Calculated properties

crystal; space group; system; functional; remark; result
a-In–Ga–Zn–O with cation ratio In:Ga:Zn = 10:1:1; -; "In atom (neighbours O at 2.09, 2.09, 2.12, 2.18, 2.32 and 2.35 Å; nearest metal Ga at 3.03 Å; 2.92 Å from the defect) at interstitial H (charge +1; as a hydroxyl; nearest metals In at 2.8 Å, In at 2.9 Å, In at 2.9 Å, In at 3.0 Å and In at 3.0 Å)"; LAK ΔSCF on r²SCAN geometries; "not checked against measurements; a learned potential made the glass; includes a lasting rearrangement of the glass; without the cell's charged background, about 0.2 eV higher per unit of positive charge"; core-level In 3d binding-energy shift (relative to its element's mean in the defect-free film) -0.26 eV
bare monoclinic HfO2(001); -; "Si atom (in H5Si2; bonded to 3 H and Si) of reacted Si2H6 (split into H5Si2 (on Hf and O) and H (on Hf)), coverage 0.95 per nm²"; r²SCAN ΔSCF on r²SCAN+rVV10 geometries; "its lab check passed, but had no case like this; the surface is metastable, as it has a lower form; other products may be lower"; core-level Si 2p3/2 binding energy (from the vacuum level of the adsorbate-free surface, calibrated to one measured line) 106.05 eV
sphalerite-structure Al₀.₇₅Sc₀.₂₅N:(Ca,Ti) with 8.33 at.% Ca and 8.33 at.% Ti relative to all cations; -; stress-free, one quasi-random Al28Sc12Ti4Ca4N48 cell; LDA; not checked against measurements; lattice constant a 4.539 Å
Zr diffusion in the fcc Cu matrix, away from grain boundaries; -; -; PBEsol; the same calculation in r2SCAN missed its lab check; "energy of the substitutional Zr above the most stable state of Zr there 0.00 eV; energy of the pair of substitutional Zr and a vacancy on Cu sites above the most stable state of Zr there 0.96 eV"
gaseous LaCl3(SMe2); -; name: trichloro(dimethyl sulfide)lanthanum; G0W0@ωB97X-D3(BJ)//ωB97X-D3(BJ); not checked against measurements; "binding energy of occupied level 13 (counted from the highest, with levels of like energy grouped) 23.4 eV; binding energy of occupied level 14 (counted from the highest, with levels of like energy grouped) 24.0 eV; binding energy of occupied level 15 (counted from the highest, with levels of like energy grouped) 26.0 eV; binding energy of occupied level 16 (counted from the highest, with levels of like energy grouped) 26.8 eV"
theta-aluminum(III) oxide; C2/m; pair made of a silicon substitutional on aluminum and a silicon substitutional on aluminum, charge -1, spin 1/2, on the Al site with 4 O at a mean 1.77 Å and the Al site with 6 O at a mean 1.93 Å, about Cs symmetry, nucleus: Al with 4 O at 1.77 to 1.82 Å, 2.72 Å from the atom with the most spin, mean of 2 alike; DD-PBE0 on HSE06 geometries; this charge is never the stable one; "quadrupole coupling eQVzz/h of ²⁷Al -3.07 MHz; net spin on the atom (in its Voronoi cell) 0.152 electrons"
the reaction CoCp(CO)2* → Co(cyclo[CCHCHCHCH])(CO)2* + H* on Co/Si-terminated CoSi(100) precovered with 14.1 Si per nm²; -; 1.56 nm² cell; optB88-vdW//rev-vdW-DF2; "the same calculation in rev-vdW-DF2 missed its lab check on clean surfaces' barriers; the barrier may be too high, as the path starts above the reactants' lowest state; the surface itself rearranges; it binds differently on the clean surface"; energy of the transition state less that on the clean surface, both relative to the gas 2.04 eV
orthorhombic lead(II) zirconate; -; cobalt in an interstitial position, with the pure elements as reservoirs; rev-vdW-DF2 with HSE06 band edges; "a lower state may be missing; not checked against measurements"; "formation energy with Fermi level in mid gap 1.67 eV; most stable charge with Fermi level in mid gap 2 e"
hydroxylated cubic bixbyite Y₂O₃(111) at a bridging OH coverage of 3.1 per nm²; -; band of the Si-O stretch of O bonded to Si and two Y (one mode per cell) at the reacting site after the step O-H* + SiMe3(NMe2) → O-SiMe3* + HNMe2, 1.9 nm² cell; r²SCAN+rVV10; the product may have lower forms; "mean length of the stretching bonds 1.627 Å; Cartesian force constant between the bond's two atoms (along the bond) 26.9 eV/Å²; share of the named motion in the band 78 %"
non-crystalline In-Ga oxide of metal composition In:Ga = 1:5; -; O atom (bonded to 3 Ga at 1.88 to 1.93 Å), defect-free, quenched sample 5; LAK on r²SCAN geometries; "such values missed their lab check; a learned potential made the glass"; quadrupole coupling C_Q of ¹⁷O 6.43 MHz
antipolar orthorhombic (Pbca) HfO2 with Eu on 18.8% of the cation sites and compensating vacancies on 4.69% of the O sites; -; stress-free, one quasi-random Hf26Eu6O61 cell; r²SCAN+rVV10; "not checked against measurements; a more distorted form of the stress-free antipolar phase is lower; 4f levels left out"; theoretical band gap (counting any defect levels) 4.33 eV
(111) face of bare platinum; -; ordered monolayer of the alcohol C12H26O (R-OH → RO* + ½ H2, R = dodecyl), 3.75 molecules per nm², 1 per cell; optB88-vdW on rev-vdW-DF2 geometries; "not checked against measurements; noisy by about 0.05 eV"; work function of the uncoated surface 6.00 eV
near-interfacial V_O defect with one S atom added, a-HfO₂ on a-SiO₂; -; 0.3 Å into the amorphous HfO2 from interface 1; HSE06; "one site in one model; not checked against measurements"; "binding energy (positive if bound) relative to a free S atom (charge +1 before and after) 3.26 eV; binding energy (positive if bound) relative to a free S atom (charge 0 before and after) 4.72 eV; binding energy (positive if bound) relative to a free S atom (Fermi level at the CBM of amorphous HfO2) 5.26 eV"
product complex of the gas-phase ligand exchange Rh(C2H4)2(acac) + SiH3N(CH3)2 → Rh(N(CH3)2)(C2H4)2 + SiH3OC(CH3)(CHC(CH3)(O)); -; "singlet; acac: acetylacetonate"; PBE0-D3(BJ)//ωB97X-D3(BJ); not checked against measurements; enthalpy at 298 K relative to the separated reactants -16.5 kJ/mol
the first transition state in the aqueous cleavage of the Si-O bond of Si(OSiH3)(OH)2-OH (a cluster model of SiO2) by HF with HCl; -; "3 further explicit waters, etchant at 1 mol/L, its parts already together, associative path; at this point: Si-F forms and 3 H transfers"; B3LYP-D4/C-PCM; -; "Si-O distance (bond to the leaving group) 1.639 Å; magnitude of the imaginary frequency 236 cm-1; Si-F distance (forming bond) 2.184 Å; angle between the forming bond and the bond to the leaving group 81 degrees"
conversion of MoF₆(g) and 21/2 SiH₂I₂(g) into MoSi₂(s), 3/2 SiF₄(g), 7 SiHI₃(g) and 7 H₂(g); -; -; rev-vdW-DF2; this method missed its lab check, putting depositions too far uphill; "electronic reaction energy -8.20 eV; reaction free energy with each gas at 1 bar (200 °C) -9.84 eV; reaction free energy with each gas at 1 bar (300 °C) -10.14 eV; reaction free energy with each gas at 1 bar (400 °C) -10.47 eV"
ordered Hf₀.₅Zr₀.₅O₂; Pc; iron substitutional on hafnium, net spin 6 μB at charge 0 and 5 μB at charge -1; DD-r²SCAN; "the same atoms are lower as another defect; the spin is unsure"; "transition level above valence band (0/-1) 1.29 eV; transition level below conduction band (0/-1) 5.04 eV"
cation-deficient wurtzite Zn₀.₆₇Mg₀.₃₃O with 6.25% of cation sites vacant to compensate Sc on 12.5% of cation sites; -; stress-free, one quasi-random Zn23Mg16Sc6O48 cell, single domain; r2SCAN; not checked against measurements; "piezoelectric constant e31 -0.45 C/m²; piezoelectric constant e15 -0.31 C/m²; piezoelectric constant e31,f of a clamped film -2.36 C/m²"
SiF adsorbed on Ir(100); -; 1.19 nm² cell; RPBE//rev-vdW-DF2; lies above a mixture of thinner and denser layers in rev-vdW-DF2; mean formation energy per adsorbate (2.5 per nm², against HF(g), SiH4(g) and H2(g)) -3.69 eV
non-crystalline In-Zn oxide of metal composition In:Zn = 2:1; -; "O atom (bonded to 2 In and 1 Zn; 2.91 Å from the defect) at an O vacancy (charge 0; the missing O was bonded to 3 In and 1 Zn; nearest metals Zn at 1.8 Å, In at 1.8 Å, In at 2.5 Å, In at 2.7 Å and Zn at 3.8 Å)"; HSE06 on r²SCAN geometries; "such values missed their lab check; a learned potential made the glass"; quadrupole coupling C_Q of ¹⁷O 5.71 MHz
glassy As₂Se₃; -; reaction As-Se + NH3 → As-NH2 + H-Se of one molecule with one As-Se bond, mean over 3 typical bonds; PBE0-D3(BJ) on r²SCAN+rVV10 geometries; "the same calculation in r2SCAN+rVV10 missed its lab check on reaction energies; a learned potential made the glass; at some sites the attacked bond doesn't fully break"; reaction energy (from the free gas and the empty glass, negative if favourable) 1.12 eV
N-on-O substitution close to the Al₂O₃/Al₀.₂₅Ga₀.₇₅N(0001) heterointerface; -; 1.0 Å into the amorphous Al2O3 from interface 1, the Ga face, (0001), of Al0.25Ga0.75N against Al2O3, at a site bonded to 2 Al + 1 Ga, Fermi level at the VBM of Al0.25Ga0.75N, against N2 molecules and O2 molecules; r2SCAN; "one site in one model; a nearby site is lower; a lower state of another sort isn't counted; includes a wider rearrangement of the stack; not converged with the cell's size; not checked against measurements"; formation energy (charge +3) 3.56 eV
bismuth-doped Si₃Ge (P-4m2) containing 1.9×10²⁰ cm⁻³ of substitutional Bi_Ge (1.56% of that sublattice); -; ordered alloy, periodic array of neutral dopants, at the undoped r2SCAN lattice, no spin-orbit coupling; r2SCAN; not checked against measurements; "Fermi level above the conduction band edge (undoped host with as many electrons in rigid bands) 0.226 eV; density of states at the Fermi level (undoped host with as many electrons in rigid bands) 2.1e+21 per eV per cm³"
rutile tin(IV) oxide; P4₂/mnm; nickel in an interstitial position, charge +2, 2 unpaired electrons, no free-carrier scattering, 1e20 defects/cm³; PBEsol (partly with r²SCAN force constants) + T-matrix and Boltzmann transport; "the same calculation in r2SCAN missed its lab check on dopants that give free carriers; the defect's scattering is probably a little low; leaves out scattering by the defect's spin or reorientation"; "lattice thermal conductivity at 300 K (perpendicular to c) 23.7 W/(m K); lattice thermal conductivity at 300 K (along c) 35.5 W/(m K)"